DFT results

monoclinic Cl6KVZn (C2/c) / r2SCAN+U+rVV10 / electron effective mass m* 31.00 m0
hexagonal C4H12ClP (P63mc) / r2SCAN+rVV10 / electron effective mass m* 0.62 m0
triclinic C13H16N4OS (P-1) / r2SCAN+rVV10 / electron effective mass m* 12.00 m0
CdCl2-type nickel chloride (R-3m) / r2SCAN+U+rVV10 / electron effective mass m* 4.20 m0
triclinic C19H14F2O5 (P-1) / r2SCAN+rVV10 / electron effective mass m* 10.00 m0
tetragonal BaFSbSe2 (P4/nmm) / r2SCAN+rVV10 / electron effective mass m* 0.10 m0
triclinic C17H14CuN3S (P-1) / r2SCAN+rVV10 / electron effective mass m* 13.00 m0
SbS24I3 (R3m) / r2SCAN+rVV10 / electron effective mass m* 1.90 m0
rhombohedral Br6MnNp (R-3) / r2SCAN+U+rVV10 / electron effective mass m* 7.30 m0
rhombohedral Ca4O6Ru (R-3c) / DFT (r2SCAN) / electron effective mass m* 5.70 m0
triclinic C12H22N10O8 (P-1) / r2SCAN+rVV10 / electron effective mass m* 2.30 m0
trigonal AgNaO8Tc2 (P-3m1) / DFT (r2SCAN) / electron effective mass m* 5.80 m0